Calculated properties

compound & case & functional & remark & vertical level above valence band of amorphous Si3N4 (charge +2 to +1) [eV] & relaxation energy after the vertical transition (charge +2 to +1) [eV] & mass-weighted displacement ΔQ between the charge states (+2/+1) [amu^½ Å] \\
\hline
an N vacancy near the interface of amorphous Al2O3 on amorphous Si3N4 & 3.1 Å into the amorphous Si3N4 from interface 2, at a site bonded to 3 Si & hybrid DFT (HSE06) & one site in one model; one charge is only metastable; the glass itself may hold the carrier; the carrier is trapped on other atoms nearby; not converged with the cell's size; this method missed its lab check & 1.20 & 1.26 & 2.1 \\